{"formula": "a-SiO2 with a surface OH coverage of 4.1 per nm²", "case": "reaction [C4H7O2]* + HfCp(NMe2)3 → NMe2* + [C4H7O2]Hf(C5H5)(NMe2)2 (HfCp(NMe2)3 = (cyclopentadienyl)tris(dimethylamido)hafnium) at a full inhibitor layer of butanoic acid (bound by nPrCOOH + OH* → C4H7O2* + H2O; 3.4 per nm²), 1.45 nm² surface unit cell", "xc": "rev-vdW-DF2//r²SCAN+rVV10", "remark": "not checked against measurements; from a constrained structure, not a true saddle; one patch of a glass that a learned potential made; the slab has a lower form", "transition-state energy referenced to the reactants at infinite separation [eV]": 1.47, "reaction barrier from the adsorbed state [eV]": 2.26}